When Al(CH3)2F(ads) → Al(CH3)F(ads) + CH3(ads) on mixed-terminated (Al/Co) CoAl(110) is calculated with harmonic transition-state theory on r2SCAN+rVV10//rev-vdW-DF2 (remark: the same calculation in rev-vdW-DF2 missed its lab check on barriers; the slab's lower magnetic state isn't used), the lg(k_fwd/s⁻¹) at 200 °C is 10.8, the lg(k_fwd/s⁻¹) at 300 °C is 11.1, the lg(k_fwd/s⁻¹) at 400 °C is 11.2, the log10 of the reverse rate coefficient in s⁻¹ per surface site at 300 °C, for unit coverages of the reacting species is 2.3 and the base-10 logarithm of the reactive sticking coefficient at 300 °C is 0.0. When the reaction AlH(CH3)2* → AlH(CH3)* + CH3* on Al-terminated γ-TiAl(110) precovered with 8.8 Cl per nm² (1.37 nm² cell) is calculated with harmonic transition-state theory on rev-vdW-DF2 (remark: this method missed its lab check on clean surfaces' barriers; the surface itself rearranges; the layer rearranges into a lower form than its reference; it may split as it lands; the layer has a lower arrangement that the search missed; counts from the reactant's rearranged layer; the top may be too high, as its layer is in a higher form than the reactant's; the search may have missed a lower arrangement of the layer; may include a further rebuilding of the surface; the layer is metastable), the lg(k_fwd/s⁻¹) at 200 °C is 5.4, the lg(k_fwd/s⁻¹) at 300 °C is 6.4 and the lg(k_fwd/s⁻¹) at 400 °C is 7.1.